| Crystal | Symmetry | Method | Enthalpy of formation [eV per atom] |
|---|---|---|---|
| GeSiCSn | P3m1 | PBEsol | 0.39 |
| CoNiAl2 | Fm-3m | PBE | -0.60 |